RbScGaF7 (Amm2, #38) by HSE06 hybrid DFT (remark: doubtful: it includes the strain energy of another functional's geometry) => energy of mixing from RbSc2F7 and RbGa2F7 in the Cmmm structure 11.95 meV/atom